Crystal & Symmetry & System & Method & Remark & Result \\
\hline
AlB$_{3}$N$_{4}$ & Imm2 & at 4.5 GPa & GLLB-SC & doubtful & m$_{h}$* (harmonic average over directions) 1.231 m₀ \\
lithium hydroxide & P4/nmm & -1% biaxial strain in the (001) plane & r2SCAN+D4 & - & m$_{h}$* (harmonic average over directions) 1.861 m₀; E$_{strained}$ − E$_{unstrained}$ 0.611 meV/atom; average in-plane normal stress (+ tensile, − compressive) -0.870 GPa \\
inverse spinel magnesium gallate & Imma & +0.75% uniaxial strain along [001] & GGA-PBE & doubtful: the differences between the cells may be largely numerical noise or rounding & m$_{h}$* (harmonic average over directions) 0.866 m₀ \\
cubic barium titanate & Pm-3m & +1% uniaxial strain along [110] & GLLB-SC & doubtful & m$_{h}$* (harmonic average over directions) 1.615 m₀ \\
ZrSiC$_{2}$ & P6$_{3}$mc & - & GGA-PBE & - & m$_{h}$* (harmonic average over directions) 0.214 m₀ \\
CuInO2 & R-3m & on the lattice of CuRhO2 & GGA-PBE & doubtful & m$_{h}$* (harmonic average over directions) 1.008 m₀ \\
Mg$_{4}$Sn$_{2}$SiGeN$_{8}$ & P1 & - & RPBE & doubtful & m$_{h}$* (harmonic average over directions) 0.655 m₀ \\
HfZrO4 & P-4m2 & - & r2SCAN meta-GGA & doubtful & m$_{h}$* (harmonic average over directions) 1.560 m₀ \\
CsPbBrCl2 & P4/mmm & -3% biaxial strain in the (100) plane & GLLB-SC & - & m$_{h}$* (harmonic average over directions) 0.187 m₀ \\
Hf3ZrS6Se2 & Pm & - & DFT-LDA & doubtful: the gap is so narrow that the bands may be inverted & m$_{h}$* (harmonic average over directions) 0.478 m₀ \\
hafnium zirconium titanium oxide HfZr$_{2}$TiO$_{8}$ & P-42m & +1.5% biaxial strain in the (001) plane & GGA-PBEsol & doubtful & m$_{h}$* (harmonic average over directions) 2.304 m₀ \\
La$_{2}$Sc$_{2}$N$_{3}$F$_{3}$ & Pm & - & GGA-PBEsol & - & m$_{h}$* (harmonic average over directions) 1.432 m₀ \\